Calculated properties

DFT (r2SCAN) predicts that ZnAlON (Pmc21) has a ΔHf of -1.64 eV/atom.